First-principles data

When L12 LuAl₃ is calculated with PW91, the N(E) within ~0.2 eV of EF is 0.340 states/eV per atom, the Hill-averaged shear modulus GH is 61.19 GPa, the VRH-averaged elastic modulus E is 145.8 GPa, the elastic constant C11 is 159.0 GPa, the elastic constant C12 is 38.66 GPa and the elastic constant C44 is 61.89 GPa. We ran GGA-PBEsol on hexagonal HfB₂ and found that its N(E) within ~0.2 eV of EF is 0.099 states/eV per atom, its Hill-averaged shear modulus GH is 256.0 GPa, its VRH-averaged elastic modulus E is 580.7 GPa, its elastic constant C11 is 623.6 GPa, its elastic constant C12 is 66.71 GPa and its elastic constant C13 is 132.3 GPa. Experimentally, it has a shear modulus of 228 GPa and a Young's modulus of 500 GPa (AlB2 type). When tetragonal Ti₂Li (I4/mmm) is calculated with GGA-PBE, the N(E) within ~0.2 eV of EF is 0.773 states/eV per atom and the avg. Fermi velocity vF is 3.009 10⁵ m/s. We ran GGA-PBEsol on hexagonal TaWN₂ (P6̄m2) and found that its N(E) within ~0.2 eV of EF is 0.402 states/eV per atom, its avg. Fermi velocity vF is 5.626 10⁵ m/s, its ħω_p (directional average) is 5.957 eV, its free-carrier plasma energy in the ab plane is 5.936 eV, its c-axis Drude plasma frequency is 5.999 eV and its product of resistivity and electron mean free path, averaged over directions is 8.393 10⁻¹⁶ Ω m². We ran r²SCAN on cubic Re₃Ga (Pm3̄n) and found that its N(E) within ~0.2 eV of EF is 0.709 states/eV per atom. We ran GGA-PBE on tetragonal LaRh₂Si₂ (I4/mmm) and found that its N(E) within ~0.2 eV of EF is 0.540 states/eV per atom. When MoSi2-type Ti₂Pd is calculated with r²SCAN, the N(E) within ~0.2 eV of EF is 0.588 states/eV per atom, the avg. Fermi velocity vF is 4.475 10⁵ m/s, the ħω_p (directional average) is 4.574 eV, the free-carrier plasma energy in the ab plane is 4.851 eV, the c-axis Drude plasma frequency is 3.961 eV and the product of resistivity and electron mean free path, averaged over directions is 11.31 10⁻¹⁶ Ω m². We ran r2SCAN+rVV10 on BN (P-6m2) (started as WC type) and found that its N(E) within ~0.2 eV of EF is 0.207 states/eV per atom and its avg. Fermi velocity vF is 9.096 10⁵ m/s. When D022 VAl₃ is calculated with r²SCAN (remark: doubtful), the N(E) within ~0.2 eV of EF is 0.159 states/eV per atom. When beta-MoB2 (R-3m) (+1.5% biaxial strain in the (0001) plane) is calculated with r²SCAN, the N(E) within ~0.2 eV of EF is 0.297 states/eV per atom, the ħω_p (directional average) is 6.115 eV, the free-carrier plasma energy in the ab plane is 5.454 eV, the c-axis Drude plasma frequency is 7.258 eV, the product of resistivity and electron mean free path, averaged over directions is 9.258 10⁻¹⁶ Ω m² and the ρ0λ within the basal plane is 10.86 10⁻¹⁶ Ω m². We ran r²SCAN on hexagonal TiMoCu₂ (P6̄m2) (using the TiTaCu₂ cell parameters) and found that its N(E) within ~0.2 eV of EF is 1.034 states/eV per atom, its ħω_p (directional average) is 4.617 eV, its free-carrier plasma energy in the ab plane is 4.753 eV, its c-axis Drude plasma frequency is 4.333 eV, its product of resistivity and electron mean free path, averaged over directions is 8.701 10⁻¹⁶ Ω m² and its ρ0λ within the basal plane is 8.242 10⁻¹⁶ Ω m². We ran LDA (VWN) on CuNiAl3 (P3m1) and found that its N(E) within ~0.2 eV of EF is 0.197 states/eV per atom. We ran WC on trigonal TiZr₂N₃ (P3̄m1) (using the HfZr₂N₃ cell parameters) and found that its N(E) within ~0.2 eV of EF is 0.368 states/eV per atom. We ran GGA-PBE on A15 V₃Si (Pm3̄n) and found that its N(E) within ~0.2 eV of EF is 1.499 states/eV per atom. When β′-MgAg ((001)-plane biaxial strain: +1.5%) is calculated with GGA-PBEsol, the N(E) within ~0.2 eV of EF is 0.275 states/eV per atom, the avg. Fermi velocity vF is 12.63 10⁵ m/s, the ħω_p (directional average) is 8.508 eV, the free-carrier plasma energy in the ab plane is 8.524 eV, the c-axis Drude plasma frequency is 8.476 eV and the product of resistivity and electron mean free path, averaged over directions is 9.066 10⁻¹⁶ Ω m². When cubic LuPd₂Sb (Fm3̄m) is calculated with DFT-LDA, the N(E) within ~0.2 eV of EF is 0.283 states/eV per atom and the avg. Fermi velocity vF is 5.621 10⁵ m/s.